Ga on As's site next to O on As's site in zinc-blende GaAs in F-43m (charge 0, spin 1/2, about C1 symmetry, nucleus: As with 4 Ga at 2.44 to 2.60 Å, 3.8 Å from the atom with the most spin) was studied in r2SCAN on HSE06 geometries, where its quadrupole coupling eQVzz/h of ⁷⁵As equals -16.6 MHz and its net spin on the atom (in its Voronoi cell) equals 0.026 electrons.